Task: estimate the LAK result for Zn2SeTe [R3m].
Answer: m_e* 0.14 m0